First-principles data

a bilayer of ZrSSe (S-Zr-Se from the bottom) with its upper layer shifted 5/6 of the cell's long diagonal from AbC CbA stacking, sites lettered from the bottom, anions in capitals, AbC AcB is at 1/3
functional: r2SCAN+rVV10
remark: not checked against measurements
energy relative to AbC AcB stacking: 37.36 meV per unit cell
interlayer spacing between the facing atomic planes: 3.407 Å
electrostatic potential step (vacuum above minus below): -158.2 mV